Simulation summary

r²SCAN+rVV10 gives an unsupported (111) nanosheet comprising 5 cationic layers of orthorhombic Pca21-ZrO₂ (polar axis: c, adsorbed H₂O: 6 per face, cell area: 46 Å²) (remark: not checked against measurements) a mean bond distance to the cations for 2-coordinate OH on the positively polarised face of 2.18 Å, an average Bader charge of OH coordinated to 2 cations on the positively polarized surface of -0.71 e, a mean bond distance to the cations for 3-coordinate OH on the positively polarised face of 2.32 Å, an average Bader charge of OH coordinated to 3 cations on the positively polarized surface of -0.71 e, a mean Bader charge of H2O bound to no cations (at the polarization's positive face) of -0.02 e and a mean bond distance of H₂O with 1 neighboring cation at the surface with positive polarization charge of 2.42 Å.
r²SCAN+rVV10 predicts that a free-standing (100) slab of monoclinic (P21/c) Hf₀.₅Zr₀.₅O₂ with 6 cation layers (layered Hf/Zr ordering, 1 adsorbed HF per face, 27 Å² surface cell) (remark: not checked against measurements) has an average bond length d_avg between surface OH and its 2 coordinating cations of 2.11 Å and an average Bader charge of surface OH bonded to 2 cations of -0.64 e.
r²SCAN+rVV10 predicts that a free-standing (111) slab of monoclinic (P21/c) HfO₂ with 5 cation layers (double-sided H₂O adsorption, 4 per side per 49 Å² cell) (remark: not checked against measurements) has an average bond length d_avg between surface OH and its 2 coordinating cations of 2.14 Å, an average Bader charge of surface OH bonded to 2 cations of -0.69 e, an avg. M–H₂O bond length (surface H₂O, bound to 1 cation) of 2.37 Å and an average q_Bader of surface H₂O bound to 1 cation of 0.02 e.